Simulation summary

Formula	Symmetry	Case	Method	Result	observed
Ni2VS4	I-42m	-	PBEsol	ρ 3.66 g cm⁻³; total density of states (TDOS) at E_F 0.53 per eV per atom	-
monoclinic BaGeP2S6	#7	-	r2SCAN+rVV10	ρ 3.15 g cm⁻³; energy above the convex hull of competing phases 17 meV/atom; crystal binding energy relative to isolated atoms 4.02 eV atom⁻¹	-
monoclinic Zr2SeS2	#12	-	r2SCAN	ρ 5.03 g cm⁻³; energy above the convex hull of competing phases 11 meV/atom; crystal binding energy relative to isolated atoms 5.73 eV atom⁻¹; total density of states (TDOS) at E_F 0.47 per eV per atom	-
hexagonal AlNbO3	#187	-	r2SCAN	ρ 5.47 g cm⁻³; energy above the convex hull of competing phases 18 meV/atom; crystal binding energy relative to isolated atoms 6.64 eV atom⁻¹	-
rhombohedral Li4(O2)F3	#166	-	r2SCAN	ρ 2.60 g cm⁻³; energy above the convex hull of competing phases 25 meV/atom; crystal binding energy relative to isolated atoms 4.04 eV atom⁻¹; total density of states (TDOS) at E_F 0.08 per eV per atom	-
tetragonal NaGaTe2	#122	-	r2SCAN+rVV10	ρ 4.39 g cm⁻³; crystal binding energy relative to isolated atoms 2.98 eV atom⁻¹	-
orthorhombic K2RhP2	#63	NM calculation	r2SCAN+rVV10	ρ 3.09 g cm⁻³; crystal binding energy relative to isolated atoms 3.31 eV atom⁻¹; total density of states (TDOS) at E_F 0.858 per eV per atom	-
triclinic CsTeF5	#1	-	r2SCAN	ρ 4.31 g cm⁻³; energy above the convex hull of competing phases 19 meV/atom; crystal binding energy relative to isolated atoms 3.62 eV atom⁻¹	CsTeF5 (orthorhombic, Pnma): density 4.12 g/cm³ (single crystal, measured density)
orthorhombic Ra2PbF6	#71	-	r2SCAN	ρ 7.07 g cm⁻³; energy above the convex hull of competing phases 13 meV/atom; crystal binding energy relative to isolated atoms 4.78 eV atom⁻¹	-
rhombohedral PbSb2Se2S2	#166	-	r2SCAN+rVV10	ρ 6.10 g cm⁻³; energy above the convex hull of competing phases 33 meV/atom; crystal binding energy relative to isolated atoms 3.27 eV atom⁻¹	-
tetragonal LaCuSb2	#129	-	PBEsol	ρ 7.72 g cm⁻³; total density of states (TDOS) at E_F 0.34 per eV per atom	-
monoclinic Ca3SbH(BH4)2	#4	NM calculation	r2SCAN	ρ 2.28 g cm⁻³; crystal binding energy relative to isolated atoms 3.36 eV atom⁻¹	-
trigonal ScBr3	#162	-	r2SCAN+D4	ρ 3.84 g cm⁻³; energy above the convex hull of competing phases -339 meV/atom	ScBr3 (R-3): density 3.91 g/cm³ (293 K)
NaCrSe2	R-3m	-	r2SCAN+rVV10	ρ 4.74 g cm⁻³; energy above the convex hull of competing phases -100 meV/atom; crystal binding energy relative to isolated atoms 3.67 eV atom⁻¹	-
monoclinic Na3BiO4	#13	-	r2SCAN	ρ 5.48 g cm⁻³; energy above the convex hull of competing phases -74 meV/atom; crystal binding energy relative to isolated atoms 3.64 eV atom⁻¹	-
monoclinic ZnPO3I	#4	-	r2SCAN+rVV10	ρ 3.73 g cm⁻³; energy above the convex hull of competing phases 49 meV/atom; crystal binding energy relative to isolated atoms 4.35 eV atom⁻¹	-